DFT results

[r2SCAN+SOC] Pd2AuZn [P4/mmm], neutral Au-on-Zn antisite, 32-atom cell: density of states N(E) averaged over approximately EF ± 0.4 eV = 0.270 states/eV per atom
[DFT (r2SCAN)] HfTa3C3 [R3m], W substitutional on Ta (site 3 of 3), 1/12 substitution: density of states N(E) averaged over approximately EF ± 0.4 eV = 0.354 states/eV per atom
[hybrid DFT (HSE06)] NaCl-type PuBi, W substitutional on Pu, 1/16 substitution: density of states N(E) averaged over approximately EF ± 0.4 eV = 0.356 states/eV per atom, spin polarisation of the electronic states near the Fermi level = 81.45 %, maximum atom-resolved spin moment = 5.217 μ_B
[mBEEF] Rh3Ga4 [R-3m], neutral vacant Ga site (11-fold site), 28-atom simulation cell: density of states N(E) averaged over approximately EF ± 0.4 eV = 0.435 states/eV per atom
[DFT (r2SCAN)] Rh3Cu [I4/mmm], neutral Cu vacancy, 32-atom cell: density of states N(E) averaged over approximately EF ± 0.4 eV = 1.170 states/eV per atom
[DFT-PBEsol] Ni3AgIn2 [P-6m2], neutral Ni vacancy, 36-atom cell: density of states N(E) averaged over approximately EF ± 0.4 eV = 0.745 states/eV per atom
[HSE12] Sn2Pt3S2Se8 [P3m1], P substitutional on S (next to 3 Pt), 1/6 substitution: density of states N(E) averaged over approximately EF ± 0.4 eV = 0.075 states/eV per atom
[DFT (r2SCAN)] TiB [Pnma], Ga substituting for B, 6.25% Ga: density of states N(E) averaged over approximately EF ± 0.4 eV = 0.493 states/eV per atom